Simulation summary

| Formula | Symmetry | Case | Theory | Calculated band gap [eV] |
|---|---|---|---|---|
| BaSc₂HfO₆ | P4/mmm | in the BaAl₂HfO₆ lattice | r2SCAN | 1.82 |